α-cristobalite SiO2(101) with 4.9 single silanols per nm², band of the Si-O stretch of OH bonded to Si (mixed with the bend of OH bonded to Si; motion of the slab's own bonds; 4 modes per cell) at the reacting site before the step O-H* + Hf(NEtMe)4 → O-Hf(NEtMe)3* + HNEtMe, 1.6 nm² cell; r²SCAN+rVV10 (remark: such values missed their lab check in r2SCAN+rVV10); intensity-weighted mean harmonic frequency: 915 cm-1; harmonic frequency with H replaced by D: 868 cm-1
Si(001)(2×1)-H, band of the bend of SiH bonded to three Si (mixed with the rock of BH2 bonded to Ge and Si; the lower in wavenumber of 2 such; one mode per cell) at the reacting site after the step BH3(g) + H* → BH2* + H2(g) (at a surface Ge atom next to Si), 2.4 nm² per periodic cell; GGA-PBEsol (remark: the product may have lower forms); ω_harm: 574 cm-1